Computed values

[TPSS] Ba2OsAlSe6 (space group Fm-3m): average volume per atom = 25.3 Å³/atom